Formula, Symmetry, Functional, Calculated energy gap [eV]
tetragonal Mo₂GeSi₃, "P4/mmm, tetragonal", BEEF-vdW, 0.0